| compound | space group | case | theory | remark | Mg 2p core-level shift with respect to Mg_Hf in the -2 charge state [eV] |
|---|---|---|---|---|---|
| monoclinic HfO2 | P21/c | Mg on Hf's site next to Zr on Hf's site, charge 0, atom: Mg with 7 O at 2.03 to 2.33 Å, part of the defect | PBEsol ΔSCF on r²SCAN geometries | such values missed their lab check, which had only other elements; the frozen core may make Mg's shifts 10 to 20% too large | 0.57 |